DFT results

the study of a defect in HSE06 (with r²SCAN's lattice and size correction) predicts that Se incorporated on the P sublattice (Se(P)) in tetracalcium phosphate (Ca4O9P2) has a defect's donor level by HSE06, below the conduction-band bottom of 3.42 eV, a defect's acceptor level by HSE06, above the valence-band top of 2.82 eV and a defect's deepest level by HSE06, from the nearer band edge of 2.82 eV. the study of a defect in HSE06 (in r²SCAN+rVV10's lattice) predicts that H in an interstitial position (H(i)) in realgar (As4S4) (space group P21/c) has a defect's donor level by HSE06, below the conduction-band bottom of 1.28 eV, a defect's acceptor level by HSE06, above the valence-band top of 1.71 eV, a defect's deepest level by HSE06, from the nearer band edge of 1.28 eV and a formation energy of interstitial H⁺ at the valence-band top, from H2 gas, by HSE06 of 0.06 eV. the study of a defect in HSE06 (with r²SCAN's lattice and size correction) gives Ge incorporated on the Mg sublattice (Ge(Mg)) in Mg6SSe5 (space group C2/m) a defect's donor level by HSE06, below the conduction-band bottom of 2.15 eV and a defect's deepest level by HSE06, from the nearer band edge of 0.63 eV. a hydrogen-like model (on r²SCAN's band mass) predicts that I incorporated on the Se sublattice (I(Se)) in GeIn2Se (space group I-42d) (remark: a hydrogen-like estimate) has a defect's donor level by HSE06, below the conduction-band bottom of 0.00 eV and a defect's deepest level by HSE06, from the nearer band edge of 0.00 eV. the study of a defect in HSE06 (on r²SCAN's structures) predicts that Sn incorporated on the Se sublattice (Sn(Se)) in Be2Se3Zn (space group Cc) has a defect's donor level by HSE06, below the conduction-band bottom of 2.28 eV, a defect's acceptor level by HSE06, above the valence-band top of 2.06 eV and a defect's deepest level by HSE06, from the nearer band edge of 1.47 eV. a hydrogen-like model (on r²SCAN's band mass) predicts that As incorporated on the In sublattice (As(In)) in In2O5Sn (space group Pnma) (remark: a hydrogen-like estimate) has a defect's donor level by HSE06, below the conduction-band bottom of 0.01 eV and a defect's deepest level by HSE06, from the nearer band edge of 0.04 eV. the study of a defect in HSE06 (in r²SCAN's lattice) gives antisite Se on the Sc sublattice (Se(Sc)) in ordered Sc2Se0.5S2.5 (space group C2/m) a defect's donor level by HSE06, below the conduction-band bottom of 0.56 eV, a defect's acceptor level by HSE06, above the valence-band top of 0.47 eV and a defect's deepest level by HSE06, from the nearer band edge of 0.47 eV. the study of a defect in HSE06 (with r²SCAN's lattice and size correction) predicts that Cl incorporated on the P sublattice (Cl(P)) in ordered Ga0.75Al0.25P (space group P-43m) has a defect's donor level by HSE06, below the conduction-band bottom of 0.20 eV and a defect's deepest level by HSE06, from the nearer band edge of 0.66 eV. a hydrogen-like model (on r²SCAN's band mass) predicts that Se on N's site in CdIn2GeN4 (space group I-42m) (remark: a hydrogen-like estimate) has a defect's donor level by HSE06, below the conduction-band bottom of 0.01 eV and a defect's deepest level by HSE06, from the nearer band edge of 0.01 eV. the study of a defect in HSE06 (in r²SCAN's lattice) gives Fe incorporated on the Y sublattice (Fe(Y)) in Ba3O6Y2 (space group I4/mmm) a defect's donor level by HSE06, below the conduction-band bottom of 3.10 eV, a defect's acceptor level by HSE06, above the valence-band top of 2.90 eV and a defect's deepest level by HSE06, from the nearer band edge of 1.09 eV. a hydrogen-like model (on r²SCAN's band mass) gives interstitial Cu in InAlO3 (space group P63/mmc) (remark: a hydrogen-like estimate) a defect's donor level by HSE06, below the conduction-band bottom of 0.04 eV. a hydrogen-like model (on r²SCAN+rVV10's band mass) gives Sb incorporated on the Si sublattice (Sb(Si)) in OSiSr3 (space group Pnma) (remark: a hydrogen-like estimate) a defect's donor level by HSE06, below the conduction-band bottom of 0.00 eV and a defect's deepest level by HSE06, from the nearer band edge of 0.00 eV. the study of a defect in HSE06 (with r²SCAN+rVV10's lattice and size correction) predicts that W incorporated on the Bi sublattice (W(Bi)) in tetradymite (Bi14S8Te13) has a defect's donor level by HSE06, below the conduction-band bottom of 0.21 eV and a defect's deepest level by HSE06, from the nearer band edge of 0.38 eV. a hydrogen-like model (on r²SCAN's band mass) gives W incorporated on the Lu sublattice (W(Lu)) in BiLuO4 (space group P2/c) (remark: a hydrogen-like estimate) a defect's donor level by HSE06, below the conduction-band bottom of 0.00 eV and a defect's deepest level by HSE06, from the nearer band edge of 0.02 eV. a hydrogen-like model (on r²SCAN+rVV10's band mass) gives Si incorporated on the Bi sublattice (Si(Bi)) in BiInTe3 (space group P21/m) (remark: a hydrogen-like estimate) a defect's donor level by HSE06, below the conduction-band bottom of 0.01 eV and a defect's deepest level by HSE06, from the nearer band edge of 0.01 eV. the study of a defect in HSE06 (with r²SCAN+rVV10's lattice and size correction) gives interstitial H in RbNa2Ag3P2 (space group R-3m) a defect's donor level by HSE06, below the conduction-band bottom of 0.09 eV, a defect's acceptor level by HSE06, above the valence-band top of 1.03 eV, a defect's deepest level by HSE06, from the nearer band edge of 0.09 eV and a formation energy of interstitial H⁺ at the valence-band top, from H2 gas, by HSE06 of 0.76 eV. the study of a defect in HSE06 (with r²SCAN's lattice and size correction) gives W incorporated on the Ga sublattice (W(Ga)) in ordered Ga0.875Al0.125P (space group F-43m) a defect's donor level by HSE06, below the conduction-band bottom of 1.18 eV, a defect's acceptor level by HSE06, above the valence-band top of 1.59 eV and a defect's deepest level by HSE06, from the nearer band edge of 1.09 eV. a hydrogen-like model (on r²SCAN's band mass) gives Ge on Ga's site in beta-Ga2O3 (space group C2/m) (remark: a hydrogen-like estimate) a defect's donor level by HSE06, below the conduction-band bottom of 0.03 eV and a defect's deepest level by HSE06, from the nearer band edge of 0.03 eV. the study of a defect in HSE06 (with r²SCAN+rVV10's lattice and size correction) predicts that Ti incorporated on the Cd sublattice (Ti(Cd)) in ordered CdGeAs1.5P0.5 (space group C2) has a defect's donor level by HSE06, below the conduction-band bottom of 0.39 eV and a defect's deepest level by HSE06, from the nearer band edge of 0.39 eV. a hydrogen-like model (on r²SCAN's band mass) predicts that In on Be's site in BeZnSi2As4 (space group I-4) (remark: a hydrogen-like estimate) has a defect's donor level by HSE06, below the conduction-band bottom of 0.04 eV and a defect's deepest level by HSE06, from the nearer band edge of 0.04 eV. a hydrogen-like model (on r²SCAN+rVV10's band mass) gives Se incorporated on the As sublattice (Se(As)) in zinc-blende AsIn (remark: a hydrogen-like estimate) a defect's donor level by HSE06, below the conduction-band bottom of 0.00 eV and a defect's deepest level by HSE06, from the nearer band edge of 0.00 eV. the study of a defect in HSE06 (with r²SCAN+rVV10's lattice and size correction) gives Bi incorporated on the Ga sublattice (Bi(Ga)) in ordered In0.5Ga0.5As0.5P0.5 (space group R3m) a defect's donor level by HSE06, below the conduction-band bottom of 0.65 eV and a defect's deepest level by HSE06, from the nearer band edge of 0.08 eV. the study of a defect in HSE06 (with r²SCAN's lattice and size correction) predicts that As incorporated on the Ti sublattice (As(Ti)) in ordered CaZr0.25Ti0.75GeO5 (space group P-1) has a defect's donor level by HSE06, below the conduction-band bottom of 0.96 eV, a defect's acceptor level by HSE06, above the valence-band top of 3.71 eV and a defect's deepest level by HSE06, from the nearer band edge of 0.96 eV. the study of a defect in HSE06 (with r²SCAN+rVV10's lattice and size correction) predicts that Al on Be's site in ZnBeTe2 (space group P-4m2) has a defect's donor level by HSE06, below the conduction-band bottom of 0.28 eV, a defect's acceptor level by HSE06, above the valence-band top of 2.23 eV and a defect's deepest level by HSE06, from the nearer band edge of 0.28 eV. a hydrogen-like model (on r²SCAN+rVV10's band mass) gives an In vacancy (V(In)) in AsHgInSe (space group R3m) (remark: a hydrogen-like estimate) a defect's donor level by HSE06, below the conduction-band bottom of 0.00 eV and a defect's deepest level by HSE06, from the nearer band edge of 0.00 eV. the study of a defect in HSE06 (with r²SCAN's lattice and size correction) gives Sb incorporated on the Ge sublattice (Sb(Ge)) in α-cristobalite GeO2 a defect's donor level by HSE06, below the conduction-band bottom of 1.83 eV, a defect's acceptor level by HSE06, above the valence-band top of 3.89 eV and a defect's deepest level by HSE06, from the nearer band edge of 1.83 eV. the study of a defect in HSE06 (with r²SCAN+rVV10's lattice and size correction) gives Ti incorporated on the Sn sublattice (Ti(Sn)) in O3Sn2Sr (space group Pcca) a defect's donor level by HSE06, below the conduction-band bottom of 0.54 eV and a defect's deepest level by HSE06, from the nearer band edge of 0.54 eV. the study of a defect in HSE06 (with r²SCAN's lattice and size correction) gives P incorporated on the Si sublattice (P(Si)) in chalcopyrite As2MgSi a defect's donor level by HSE06, below the conduction-band bottom of 0.24 eV, a defect's acceptor level by HSE06, above the valence-band top of 1.57 eV and a defect's deepest level by HSE06, from the nearer band edge of 0.24 eV. the study of a defect in HSE06 (with r²SCAN's lattice and size correction) gives Fe on Ga's site in Ga3AlN4 (space group Cm) a defect's donor level by HSE06, below the conduction-band bottom of 3.58 eV, a defect's acceptor level by HSE06, above the valence-band top of 2.87 eV and a defect's deepest level by HSE06, from the nearer band edge of 0.87 eV. the study of a defect in HSE06 (with r²SCAN+rVV10's lattice and size correction) predicts that vanadium incorporated on the Bi sublattice in BiS3Sb (space group Pnma) has a defect's donor level by HSE06, below the conduction-band bottom of 1.07 eV, a defect's acceptor level by HSE06, above the valence-band top of 1.03 eV and a defect's deepest level by HSE06, from the nearer band edge of 0.73 eV. a hydrogen-like model (on r²SCAN+rVV10's band mass) predicts that Sn incorporated on the Al sublattice (Sn(Al)) in ordered AlSb0.25As0.75 (space group P-43m) (remark: a hydrogen-like estimate) has a defect's donor level by HSE06, below the conduction-band bottom of 0.03 eV and a defect's deepest level by HSE06, from the nearer band edge of 0.03 eV. the study of a defect in HSE06 (with r²SCAN+rVV10's lattice and size correction) predicts that Na in an interstitial position (Na(i)) in O8Pb2Ti3 (space group C2/m) has a defect's donor level by HSE06, below the conduction-band bottom of 0.40 eV and a defect's deepest level by HSE06, from the nearer band edge of 0.40 eV.